Simulation summary

Calculations on an In atom (bonded to 5 O; 3.99 Å from the defect) at an O vacancy (charge +2; the missing O was bonded to 2 In and 2 Zn; nearest metals Zn at 2.3 Å, In at 2.5 Å, Zn at 3.1 Å, Ga at 3.3 Å and In at 3.3 Å) in a-InGaZnO4 (low density, 5.24 g/cc) with r2SCAN meta-GGA (remark: not checked against measurements; a learned potential made the glass; without the cell's charged background, about 0.2 eV higher per unit of positive charge; with the core hole its sign may differ) yield an initial-state In 1s binding-energy shift (relative to its element's mean in the defect-free film) of -0.46 eV and an initial-state In 1s binding-energy shift (relative to the same atom without the defect) of 0.06 eV.